[r2SCAN] Si in #227, periodically ordered alloy containing 1 Sn_Si per 8 Si lattice sites, cell formula Si7Sn, SG P-43m, charge 0, tensile axis [111], other σij = 0: smallest silicon–silicon separation at maximum stress between atoms that were neighbours at zero strain = 2.4 angstrom, maximum Si-Si distance at maximum stress among pairs that are neighbors at zero strain = 2.80 angstrom, shortest Si–Sn bond length at peak stress among bonds present in the unstrained crystal = 2.58 angstrom, largest separation of initially neighbouring silicon and tin atoms at the highest stress reached = 2.82 angstrom